Q: What does mBEEF give for alpha-PbBiVO₅ (uniaxial [001] strain of -1.5%)?
A: The calculated minimum direct band gap is 3.038 eV.

Task: estimate the evGW@r2SCAN result for triclinic NBrCl (P1̄, no. 2).
Answer: calculated minimum direct band gap 5.550 eV

Task: estimate the rVV10 result for ZrTi2S2Se4 (P3m1) (on the lattice of ZrSn2S2Se4) (remark: doubtful: the gap is so narrow that the bands may be crossed or inverted).
Answer: calculated minimum direct band gap 0.114 eV

Task: estimate the GW (G0W0@HSE06) result for tetragonal Tl₂SCl₄IBr (I4mm, no. 107).
Answer: calculated minimum direct band gap 3.383 eV

Q: What does optB88-vdW give for orthorhombic IF (Cmcm, no. 63) (remark: doubtful: it relaxed to a cell whose proportions differ from the given one's by over 8%)?
A: The calculated minimum direct band gap is 0.318 eV.

Q: What does PBEsol give for trigonal SrCoO₆Br (P312, no. 149) (uniaxial [0001] strain of -0.5%)?
A: The calculated minimum direct band gap is 0.893 eV.

Q: What does M06-2X give for hexagonal NaBeAs (P6₃/mmc, no. 194)?
A: The calculated minimum direct band gap is 4.353 eV.

Q: What does DD-PBE0 give for tetragonal Cs₂NaLiS₂ (P4̄m2, no. 115)?
A: The calculated minimum direct band gap is 4.369 eV.

Task: estimate the SCAN0 result for rhombohedral Mg₄ZnS₃Se₂ (R3m, no. 160).
Answer: calculated minimum direct band gap 4.274 eV

Q: What does r2SCAN+SOC give for rhombohedral Mg₂Hg₂S₃Se (R3m, no. 160) ((112̄0) in-plane biaxial strain of -3%)?
A: The calculated minimum direct band gap is 0.542 eV.

Q: What does DD-r2SCANH give for tetragonal ordered Mg₀.₄Zn₀.₆O (I4̄m2, no. 119) (under biaxial strain of -3% in the (001) plane, other dimensions fixed)?
A: The calculated minimum direct band gap is 4.317 eV.
Experiment gives Mg0.4Zn0.6O (alloy, wurtzite, P63mc) an optical gap of 4.35 eV (film, 298 K, approximate, excitonic absorption edge, barrier layers, optical transmittance).

Task: estimate the LDA result for trigonal CaAg₂Te₂ (P3̄m1, no. 164).
Answer: calculated minimum direct band gap 0.890 eV